Crystal & Space group & System & Theory & Remark & Result \\
\hline
monoclinic Al1 As2 Ga3 N2 & Cm & (010) facet, film 3.5 angstroms in thickness & PET-OMAD-S (machine-learned potential) & - & surface energy σ 0.18 J/m^2 \\
tetragonal Ga1 Hf1 V1 & P4/nmm & (100) facet, film 9.2 angstroms in thickness & HSE & doubtful: it includes the strain energy of another functional's geometry & surface energy σ 2.38 J/m^2 \\
tetragonal Au2 Ba1 Ga1 Ge1 & P4/nmm & (100) facet, film 6.9 angstroms in thickness & LDA & - & electronic density of states near the Fermi level (within about 0.2 eV) 0.673 states/eV per atom \\
rhombohedral Ag1 Bi1 Te2 & R$\bar{3}$m & neutral Te vacancy defect (Vac$_{\mathrm{Te}}$), 28 atoms/cell & r²SCAN & - & average nearest-neighbor outward relaxation at the defect site -0.128 Å; largest atomic shift in the host crystal 0.350 Å \\